formula & symmetry & functional & result \\
\hline
monoclinic In$_{4}$PO$_{4}$Cl & C2/m, #12 & LDA & theoretical band-gap energy 0.0 eV \\
monoclinic Fe$_{2}$Ni$_{5}$ & C2/m, #12 & PBEsol & cell volume per atom 11 Å3/atom \\